DFT results

formula	space group	theory	result	experiment
Mo4Co2C	Fd-3m	r2SCAN	D$_{calc}$ 9.60 g/cm³; E$_{compound}$ − E$_{competing}$ phases 47 meV per atom; cohesion energy 5.67 eV/atom; DOS at E$_F$ 0.52 per eV per atom	-
lanthanum copper chromium oxide (LaCu$_3$Cr$_4$O$_{12}$)	Im$\bar{3}$	r2SCAN+U	D$_{calc}$ 6.18 g/cm³; E$_{compound}$ − E$_{competing}$ phases 19 meV per atom	-
Ga$_2$SiSe	I$\bar{4}$2d	r2SCAN	D$_{calc}$ 4.42 g/cm³; E$_{compound}$ − E$_{competing}$ phases 37 meV per atom; cohesion energy 3.53 eV/atom	-
chalcopyrite ZGP	-	r2SCAN	D$_{calc}$ 4.17 g/cm³; E$_{compound}$ − E$_{competing}$ phases -42 meV per atom; cohesion energy 3.32 eV/atom	density 4.17 g/cm³ (chalcopyrite)
Ti$_4$BN$_2$	Cmcm	r2SCAN	D$_{calc}$ 4.98 g/cm³; E$_{compound}$ − E$_{competing}$ phases 26 meV per atom; cohesion energy 6.37 eV/atom; DOS at E$_F$ 0.36 per eV per atom	-
Cu2Mn3O8	C2/m	r2SCAN	D$_{calc}$ 5.37 g/cm³; E$_{compound}$ − E$_{competing}$ phases 17 meV per atom; cohesion energy 4.70 eV/atom	density 5.23 g/cm³ (monoclinic, single crystal, directly measured density, not X-ray)
OsGa$_3$ intermetallic	P4$_2$/mnm	r2SCAN	D$_{calc}$ 9.29 g/cm³; E$_{compound}$ − E$_{competing}$ phases -146 meV per atom; cohesion energy 4.43 eV/atom	-
Bi2WO6	Cmce	r2SCAN+U	D$_{calc}$ 9.55 g/cm³; E$_{compound}$ − E$_{competing}$ phases 26 meV per atom	Bi2WO6 (Pca21): density 9.5 g/cm³
Ti$_3$Os intermetallic	Immm	r2SCAN	D$_{calc}$ 8.79 g/cm³; E$_{compound}$ − E$_{competing}$ phases 3 meV per atom; cohesion energy 5.98 eV/atom; DOS at E$_F$ 1.02 per eV per atom	-
rock-salt yttrium bismuthide	-	r2SCAN+rVV10	D$_{calc}$ 7.94 g/cm³; cohesion energy 4.59 eV/atom; DOS at E$_F$ 0.115 per eV per atom	-
double perovskite Ba$_2$MgMoO$_6$	-	r2SCAN	D$_{calc}$ 6.15 g/cm³; E$_{compound}$ − E$_{competing}$ phases -38 meV per atom; cohesion energy 5.73 eV/atom	-
ZrGe2O6	P42/mnm	r2SCAN	D$_{calc}$ 5.85 g/cm³; E$_{compound}$ − E$_{competing}$ phases 124 meV per atom; cohesion energy 5.74 eV/atom	-
potassium lithium ruthenium hydride (K$_2$LiRuH$_6$)	P$\bar{3}$m1	r2SCAN	D$_{calc}$ 2.23 g/cm³; E$_{compound}$ − E$_{competing}$ phases 80 meV per atom; cohesion energy 2.66 eV/atom	-
silver scandium selenide (AgScSe$_2$)	P2$_1$2$_1$2$_1$	r2SCAN	D$_{calc}$ 5.78 g/cm³; E$_{compound}$ − E$_{competing}$ phases 18 meV per atom; cohesion energy 4.25 eV/atom	density 5.33 g/cm³ (orthorhombic, AgErSe2 type, X-ray density)
Dy$_5$BS$_4$	I4/m	r2SCAN	D$_{calc}$ 7.60 g/cm³; E$_{compound}$ − E$_{competing}$ phases 6 meV per atom; DOS at E$_F$ 0.26 per eV per atom	-
CdGe$_2$O$_5$	P$\bar{1}$	r2SCAN+rVV10	D$_{calc}$ 6.32 g/cm³; E$_{compound}$ − E$_{competing}$ phases 9 meV per atom; cohesion energy 4.73 eV/atom	-